First-principles data

PBE+D3(BJ) run on Hf3ZrS6Se2 (Cm, no. 8), (100) in-plane biaxial strain of +2.4%, no out-of-plane cell relaxation finished: mean distance to the nearest neighbour = 2.578 Å, shortest distance from Hf to its first shell of neighbours = 2.552 Å, longest distance from Hf to its first shell of neighbours = 2.677 Å
PBE run on ScInO3 (R3c), on the lattice of InGaO3 finished: mean distance to the nearest neighbour = 2.033 Å, mean distance from the Sc site to its 6 nearest neighbours = 2.085 Å
PBEsol run on GeSe2, two-dimensional (2D) nanosheet finished: mean distance to the nearest neighbour = 2.553 Å, height between the outermost atoms = 3.024 Å, lattice constant a = 3.564 Å, mean distance from the Ge site to its 6 nearest neighbours = 2.553 Å
r2SCAN run on Li2ZrSeO6 (R-3, no. 148), keeping the Li2ZrTeO6 lattice finished: mean distance to the nearest neighbour = 1.898 Å, mean distance from the Se site to its 6 nearest neighbours = 1.819 Å
PBEsol run on Mg10TlAs (Amm2, no. 38), keeping the Mg10AlAs lattice finished: mean distance to the nearest neighbour = 3.014 Å, mean distance from the Tl site to its 12 nearest neighbours = 3.132 Å
PBE run on GaAl2N3 (Immm, no. 71), (001) in-plane biaxial strain of +2%, no out-of-plane cell relaxation finished: mean distance to the nearest neighbour = 2.068 Å, shortest distance from Ga to its first shell of neighbours = 2.111 Å, longest distance from Ga to its first shell of neighbours = 2.131 Å
PBE run on HfS2, two-dimensional (2D) nanosheet, keeping the PtS2 lattice finished: mean distance to the nearest neighbour = 2.539 Å, height between the outermost atoms = 2.960 Å, mean distance from the Hf site to its 6 nearest neighbours = 2.539 Å
PBEsol run on CrMoN2 (P4/mmm), on the lattice of CrNbN2 finished: mean distance to the nearest neighbour = 2.110 Å, mean distance from the Mo site to its 6 nearest neighbours = 2.129 Å
PBEsol run on perovskite YCrO3, applied [100]–[001] shear of +1.2% (remark: not the ground state) finished: mean distance to the nearest neighbour = 2.023 Å, shortest distance from O to its first shell of neighbours = 1.966 Å, longest distance from O to its first shell of neighbours = 2.276 Å
PBEsol run on ZrTi4N5 (C2/m, no. 12), uniaxially strained by -3% along [010], zero transverse strain finished: mean distance to the nearest neighbour = 2.070 Å, shortest distance from Ti to its first shell of neighbours = 2.047 Å, longest distance from Ti to its first shell of neighbours = 2.202 Å
PBE run on NbWSe4, sheet, +0.5% biaxial strain in its plane finished: mean distance to the nearest neighbour = 2.565 Å, height between the outermost atoms = 3.399 Å, shortest distance from W to its first shell of neighbours = 2.550 Å, longest distance from W to its first shell of neighbours = 2.575 Å
PBEsol run on InGaP2 (P3m1, no. 156), (0001) in-plane biaxial strain of -4.5%, no out-of-plane cell relaxation finished: mean distance to the nearest neighbour = 2.360 Å, shortest distance from In to its first shell of neighbours = 2.431 Å, longest distance from In to its first shell of neighbours = 2.486 Å
r2SCAN run on WSiC2 (Cm, no. 8), (001) in-plane biaxial strain of -2.4%, no out-of-plane cell relaxation finished: mean distance to the nearest neighbour = 1.879 Å, shortest distance from Si to its first shell of neighbours = 1.812 Å, longest distance from Si to its first shell of neighbours = 1.913 Å
r2SCAN run on TaVO5 (P2/m, no. 10), keeping the TaNbO5 lattice finished: mean distance to the nearest neighbour = 1.855 Å, mean distance from the V site to its 6 nearest neighbours = 1.957 Å
PBE run on Nb2WMo2 (I4/mmm, no. 139), uniaxially strained by -4.5% along [100], zero transverse strain finished: mean distance to the nearest neighbour = 2.729 Å, shortest distance from Nb to its first shell of neighbours = 2.741 Å, longest distance from Nb to its first shell of neighbours = 3.333 Å
PBEsol run on RbCuMnS2 (I-4m2, no. 119), (100) in-plane biaxial strain of +1%, no out-of-plane cell relaxation finished: mean distance to the nearest neighbour = 2.574 Å, shortest distance from Cu to its first shell of neighbours = 2.358 Å, longest distance from Cu to its first shell of neighbours = 2.367 Å
PBEsol run on ZrSiO4 (P2/c, no. 13), keeping the ZrTiO4 lattice finished: mean distance to the nearest neighbour = 1.859 Å, mean distance from the Si site to its 6 nearest neighbours = 1.912 Å
PBEsol run on Ag6S2HCl (C2) (remark: doubtful) finished: mean distance to the nearest neighbour = 2.205 Å, lattice constant a = 6.842 Å
PBEsol run on HfZr3O8 (P-4m2, no. 115), uniaxially strained by +2% along [110], zero transverse strain finished: mean distance to the nearest neighbour = 2.080 Å, shortest distance from Zr to its first shell of neighbours = 2.082 Å, longest distance from Zr to its first shell of neighbours = 2.083 Å
PBE run on NbSe2, sheet, +1% biaxial strain in its plane finished: mean distance to the nearest neighbour = 2.623 Å, height between the outermost atoms = 3.335 Å, shortest distance from Se to its first shell of neighbours = 2.623 Å, longest distance from Se to its first shell of neighbours = 2.623 Å
rev-vdW-DF2 run on Mn2Ge2Se3Te (Pm, no. 6), uniaxially strained by -2.4% along [100], zero transverse strain finished: mean distance to the nearest neighbour = 2.683 Å, shortest distance from Se to its first shell of neighbours = 2.632 Å, longest distance from Se to its first shell of neighbours = 3.013 Å
PBE run on Sn2NBr, two-dimensional (2D) nanosheet, in-plane uniaxial ε = +1.6%, ⊥ shortest lattice translation, other dimensions kept constant finished: mean distance to the nearest neighbour = 2.384 Å, height between the outermost atoms = 8.595 Å, shortest distance from N to its first shell of neighbours = 2.223 Å, longest distance from N to its first shell of neighbours = 2.297 Å
PBEsol run on Zn2SSe (Cm), +1.8% shear strain between [001] and [010] finished: mean distance to the nearest neighbour = 2.353 Å, shortest distance from Zn to its first shell of neighbours = 2.319 Å, longest distance from Zn to its first shell of neighbours = 2.441 Å
PBEsol run on 24R-SiC (R3m, no. 160), (0001) in-plane biaxial strain of -1.5%, no out-of-plane cell relaxation finished: mean distance to the nearest neighbour = 1.864 Å, shortest distance from C to its first shell of neighbours = 1.864 Å, longest distance from C to its first shell of neighbours = 1.885 Å
PBEsol run on BaSb2Te4, sheet finished: mean distance to the nearest neighbour = 3.107 Å, height between the outermost atoms = 11.62 Å, lattice constant a = 4.378 Å, mean distance from the Ba site to its 6 nearest neighbours = 3.400 Å
PBEsol run on NiSi2 (P-3m1), on the lattice of NiAl2 finished: mean distance to the nearest neighbour = 2.458 Å, mean distance from the Si site to its 3 nearest neighbours = 2.458 Å
PBE run on Nb3CN2 (Pmmn, no. 59), (001) in-plane biaxial strain of -3%, no out-of-plane cell relaxation finished: mean distance to the nearest neighbour = 2.151 Å, shortest distance from C to its first shell of neighbours = 2.149 Å, longest distance from C to its first shell of neighbours = 2.169 Å
r2SCAN run on ZnSiN2 (R-3m, no. 166), applied [0001]–[11-20] shear of +5.4% finished: mean distance to the nearest neighbour = 1.963 Å, shortest distance from Si to its first shell of neighbours = 1.912 Å, longest distance from Si to its first shell of neighbours = 1.916 Å
PBEsol run on TiVHg (I4mm, no. 107), keeping the ScVHg lattice finished: mean distance to the nearest neighbour = 2.849 Å, mean distance from the Ti site to its 12 nearest neighbours = 2.951 Å
PBE run on GeSSe (Cc, no. 9), uniaxially strained by -3% along [001], zero transverse strain finished: mean distance to the nearest neighbour = 2.297 Å, shortest distance from Se to its first shell of neighbours = 2.389 Å, longest distance from Se to its first shell of neighbours = 2.396 Å
PBEsol run on Ge4S5Se3, sheet finished: mean distance to the nearest neighbour = 2.429 Å, height between the outermost atoms = 3.076 Å, lattice constant a = 3.467 Å, lattice constant b = 11.94 Å, mean distance from the Ge site to its 6 nearest neighbours = 2.460 Å
PBE run on PdSi (P213, no. 198), keeping the CoSi lattice finished: mean distance to the nearest neighbour = 2.359 Å, mean distance from the Pd site to its 13 nearest neighbours = 2.541 Å